Computed values

| compound | space group | case | functional | theoretical electronic band gap [eV] |
|---|---|---|---|---|
| Ir3Sn4 | - | (10-11) film, about 7 Å thick, with Pb for the outermost Sn | DFT-PBEsol | 0.00 |
| Li2AuSn2 | I41/amd | - | hybrid DFT (HSE06) | 0.00 |